Simulation summary

r2SCAN+U gives Cl₂FTlV [P4/mmm] a NN V–F separation of 2.05 Å, a NN V–Cl separation of 2.54 Å and a NN Tl–Cl separation of 3.27 Å.
r2SCAN+rVV10 predicts that Rb2PbCeSe4 [P2/m] has a NN Ce–Se separation of 2.83 Å, a NN Pb–Se separation of 3.06 Å and a NN Rb–Se separation of 3.36 Å.
r2SCAN+U gives RbCuPdF₅ (rubidium copper palladium fluoride) [Pnma] a NN Cu–F separation of 1.93 Å, a NN Pd–F separation of 1.96 Å and a NN Rb–F separation of 2.83 Å.
r2SCAN gives the Ni-Cu-Al compound Ni₂CuAl₄ [R3̄m] a NN Ni–Al separation of 2.42 Å and a NN Cu–Al separation of 2.53 Å.
r2SCAN predicts that AuTaS₂ (gold tantalum sulfide) [P6̄m2] has a NN Au–S separation of 2.33 Å and a NN Ta–S separation of 2.46 Å.
r2SCAN predicts that ZnMn4N3 [P63/mmc] has a NN Mn–N separation of 2.04 Å and a NN Zn–Mn separation of 2.72 Å.
r2SCAN predicts that the Ti-Cr-Ru compound Ti₆CrRu₅ [Immm] has a NN Ti–Ru separation of 2.64 Å and a NN Ti–Cr separation of 2.66 Å.
r2SCAN gives YTiP (yttrium titanium phosphide) [Pnma] a NN Ti–P separation of 2.62 Å and a NN Y–P separation of 2.89 Å.
r2SCAN predicts that the La-Rh-Pd-Zn compound La₂RhPdZn [P2₁/m] has a NN Rh–Zn separation of 2.58 Å, a NN Pd–Zn separation of 2.71 Å and a NN La–Rh separation of 2.82 Å.
r2SCAN gives the Fe-Pd-Pt compound FePd₃Pt₄ [I4/mmm] a NN Fe–Pt separation of 2.71 Å, a NN Pd–Pt separation of 2.71 Å and a dNN(Pd–Pd) of 2.76 Å.
r2SCAN predicts that Ni₂PdGe₄ (nickel palladium germanide) [R3̄m] has a NN Ni–Ge separation of 2.37 Å and a NN Ni–Pd separation of 2.57 Å.
r2SCAN+rVV10 predicts that BrNb₂Se₈ [I422] has a dNN(Se–Se) of 2.39 Å, a NN Nb–Se separation of 2.60 Å and a NN Se–Br separation of 3.12 Å.
r2SCAN+rVV10 gives Tl₂CuHgBr₆ (thallium copper mercury bromide) [C2/m] a NN Cu–Br separation of 2.43 Å, a NN Hg–Br separation of 2.48 Å and a NN Tl–Br separation of 3.27 Å.
r2SCAN+rVV10 predicts that Rb₂SSe₂Ti [P1̄] has a NN Ti–S separation of 2.33 Å, a NN Ti–Se separation of 2.33 Å and a NN Rb–Se separation of 3.41 Å.
r2SCAN+rVV10 gives LaSbSe [P4/nmm] a dNN(Sb–Sb) of 3.01 Å and a NN La–Se separation of 3.07 Å.
r2SCAN predicts that Pm6NiSi2S14 [P3] has a NN Si–S separation of 2.09 Å, a NN Ni–S separation of 2.52 Å and a NN Pm–S separation of 2.78 Å.
r2SCAN gives FrCu₂F₆ (francium copper fluoride) [I4₁/amd] a NN Cu–F separation of 1.92 Å and a NN Fr–F separation of 3.15 Å.
r2SCAN predicts that La4AuO7 [C2/m] has a NN Au–O separation of 2.07 Å and a NN La–O separation of 2.30 Å.
r2SCAN predicts that the Sc-Pd-Ag compound Sc₃Pd₄Ag [R3̄m] has a NN Sc–Pd separation of 2.65 Å and a NN Pd–Ag separation of 2.88 Å.
r2SCAN gives YZn3Ga [I4mm] a NN Zn–Ga separation of 2.40 Å, a dNN(Zn–Zn) of 2.49 Å and a NN Y–Ga separation of 3.13 Å.
r2SCAN predicts that Sc4GeC2S [P-6m2] has a NN Sc–C separation of 2.30 Å, a NN Sc–S separation of 2.64 Å and a NN Sc–Ge separation of 2.98 Å.
r2SCAN+U gives FFeO [Pmc2₁] a NN Fe–O separation of 1.88 Å and a NN Fe–F separation of 2.10 Å.
r2SCAN+rVV10 gives C21H21ClSn [R3] a NN C–H separation of 1.08 Å, a dNN(C–C) of 1.39 Å, a NN Sn–C separation of 2.16 Å and a NN Sn–Cl separation of 2.43 Å.
r2SCAN+rVV10 gives RbCeFeS₃ (rubidium cerium iron sulfide) [Cmcm] a NN Fe–S separation of 2.31 Å, a NN Ce–S separation of 2.80 Å and a NN Rb–S separation of 3.35 Å.
r2SCAN gives Y6Co2Rh [C2/m] a dNN(Co–Co) of 2.12 Å, a NN Y–Co separation of 2.72 Å and a NN Y–Rh separation of 2.82 Å.
r2SCAN+U+rVV10 gives Na4MnCl6F [I-4m2] a NN Na–F separation of 2.14 Å and a NN Mn–Cl separation of 2.29 Å.
r2SCAN+rVV10 predicts that Tl₆In₃Br₁₄ (thallium indium bromide) [P3] has a NN In–Br separation of 2.51 Å and a NN Tl–Br separation of 3.19 Å.
r2SCAN+rVV10 gives C₁₀H₁₈CuN₂O₈ [P2₁/c] a NN H–O separation of 0.99 Å, a NN H–C separation of 1.09 Å, a NN C–O separation of 1.24 Å, a NN N–C separation of 1.34 Å and a NN Cu–O separation of 1.97 Å.
r2SCAN+rVV10 gives Rb₂Pb₂Te₃ (rubidium lead telluride) [C2/c] a NN Pb–Te separation of 3.05 Å and a NN Rb–Te separation of 3.68 Å.
r2SCAN+U predicts that Mn(SO4)2 [R3] has a NN S–O separation of 1.41 Å and a NN Mn–O separation of 1.87 Å.
r2SCAN predicts that the Ba-Rh-Al compound BaRhAl₂ [Pnma] has a NN Rh–Al separation of 2.50 Å and a NN Ba–Rh separation of 3.13 Å.
r2SCAN+rVV10 gives PtF₄ (platinum fluoride) [P2/c] a NN Pt–F separation of 1.87 Å.